Compound & Symmetry & System & Theory & Remark & Specific surface energy [J/m^2] \\
\hline
Pt5SiSb(113) surface & P4/mmm & - & r2SCAN & - & 1.32 \\
Al4FeMn(110) surface & P4/mmm & - & r2SCAN & - & 1.47 \\
Fe3B2(301) surface & P4/mbm & - & r2SCAN & - & 2.80 \\
MnFeB3 & Cmcm & (151) surface & r2SCAN & - & 2.10 \\
Zn2SiO5(211) surface & Imm2 & - & r2SCAN+rVV10 & may be polar & 1.17 \\
Cr3AlMg2S8(02-21) surface & R-3m & - & r2SCAN & may be polar & 0.91 \\
GaCo5S8(110) surface & F-43m & - & r2SCAN & - & 0.97 \\
Zn2Ti3N(110) surface & P4132 & - & r2SCAN & - & 2.10 \\
BaAl2O(BO3)2 & R32 & (0001) surface & r2SCAN & may be polar & 2.22 \\
GaHg2AgSe4(001) surface & I-42m & - & r2SCAN & - & 0.14 \\
strontium zinc oxide(101) surface & Pnma & - & r2SCAN & - & 0.92 \\
ScIr2Si2 & I4/mmm & (103) surface & r2SCAN & - & 1.89 \\
SnZnCa(10-12) surface & P63/mmc & - & r2SCAN & - & 0.74 \\
Al3ZnNi4(010) surface & Pmmm & no spin & r2SCAN & - & 1.76 \\
Mg2TeO5(100) surface & C2/c & - & r2SCAN & - & 1.10 \\
KCl5(1-20) surface & P-1 & - & r2SCAN+rVV10 & - & 0.17 \\